Formula  Symmetry  Method  E_f [eV per atom]
AlAg6Ni  P4/mmm  r2SCAN+rVV10  0.09
Al3PAs2  I-4m2  HSE06  -0.66